Simulation summary

We ran r²SCAN on Os2 Ta1 Zn1 (Fm3̄m, cubic) and found that its density is 17.56 g/cm³, its energy above competing phases is 62 meV/atom, its cohesive energy is 6.56 eV/atom and its states at Fermi level is 0.67 per eV per atom.
We ran r²SCAN on Cs₃AsO₄ (cesium arsenate) (I4̄3m, cubic) and found that its density is 4.54 g/cm³ and its cohesive energy is 3.77 eV/atom.